First-principles data

We ran HSE06 at r2SCAN's lattice on the carbon–fluorine complex (C_{O}–F_{i}) in α-quartz silicon dioxide (C1-symmetric defect with net charge -1) and found that its length of the defect's F-C bond is 1.435 Å.
We ran r2SCAN+rVV10 on an F atom (in C5H3F6O2; bonded to C; one of 6 alike) of reacted hexafluoroacetylacetone (enol) (turned into C5H3F6O2 (with H from the slab, on Si)) on dimerized Si(100) (2×1) with a monolayer of H, one on each dimer atom (adsorbate coverage of 0.85 per nm²) (remark: other products may be lower) and found that its bond distance R(F–C) is 1.34 Å and its vertical distance above the highest heavy atom of the adsorbate-free surface is 4.8 Å.
When an F atom (bonded to C, and to Al of the surface) of intact adsorbed CF3COOH on bare alpha-Al2O3 (0001) (adsorbate coverage of 0.73 per nm²) is calculated with r2SCAN+rVV10 (remark: at best metastable, as a reacted form is lower; a bond of the surface opens), the bond distance R(F–C) is 1.49 Å, the fluorine–aluminum bond distance to the surface is 1.90 Å and the vertical distance above the highest heavy atom of the adsorbate-free surface is 2.1 Å.
When an F atom (bonded to C, and to Ru of the surface) of intact adsorbed CH3F on clean Ru(0001) surface (adsorbate coverage of 0.99 per nm²) is calculated with r2SCAN+rVV10, the bond distance R(F–C) is 1.42 Å, the fluorine–ruthenium bond distance to the surface is 2.39 Å and the vertical distance above the highest heavy atom of the adsorbate-free surface is 2.4 Å.
We ran r2SCAN+rVV10 on an F atom (in C4F4; bonded to C; one of 2 alike) of reacted hexafluorobutadiene (split into C4F4 (on Mo) and 2 × F (on Mo)) on clean Mo(110) surface (adsorbate coverage of 0.89 per nm²) (remark: other products may be lower) and found that its bond distance R(F–C) is 1.34 Å and its vertical distance above the highest heavy atom of the adsorbate-free surface is 3.2 Å.
When an F atom (in C2F3O2; bonded to C; one of 3 alike) of reacted CF3COOH (split into C2F3O2 (on Ti) and H (on N)) on bare TiN(100) (coverage 0.86 per nm²) is calculated with r2SCAN+rVV10 (remark: other products may be lower), the bond distance R(F–C) is 1.33 Å and the vertical distance above the highest heavy atom of the adsorbate-free surface is 4.7 Å.